DFT results

Rh2FeGa (I4/mmm) by r²SCAN -> volume 13.4 Å³ per atom
Mg₅Rh₆Sb (Immm) by r²SCAN -> shear modulus 81 GPa, Young's modulus 203 GPa
Ta₂V₂C₃(311̄) slab (C2/m) by r²SCAN -> work function 3.93 eV
CaV₂O₆(201̄) slab (C2/m) by r²SCAN -> ionization energy 8.54 eV